1. zinc silicon nitride (ZnSiN2) (#29): TASK theoretical offset of the lowest direct gap above the band gap from the TASK meta-GGA 0.28 eV